{"compound": "HfO2", "space_group": "Pca21", "system": "Al on Hf's site next to Ti on Hf's site, charge 0, spin 1/2, about C1 symmetry, nucleus: Hf with 7 O at 2.06 to 2.32 Å, 3.54 Å from the atom with the most spin", "method": "PBEsol on HSE06 geometries", "remark": "a lower, rearranged state exists; the electron may be partly the host's own; the isotropic part lacks core polarization", "isotropic ¹⁷⁷Hf hyperfine coupling a [MHz]": -4.90, "axial ¹⁷⁷Hf hyperfine coupling b (A∥ = a + 2b) [MHz]": 0.34}